Computed values

At the r2SCAN+rVV10 level, the reaction Ga-O + NH3 → Ga-NH2 + H-O of one molecule with one Ga-O bond in Ga2O3 in non-crystalline form (scission of a representative 2.01 Å bond, with 6 O around the attacked gallium and 3 Ga around the leaving oxygen, whose other bonds lie 112° and 136° from it) (remark: a learned potential made the glass; other bonds change too; rough, as the saddle's unstable mode wasn't resolved; includes a lasting rearrangement of the glass; a higher saddle may lie on the way) shows a ΔE_ZPE at the TS (vs. free gas + empty glass) of 0.09 eV.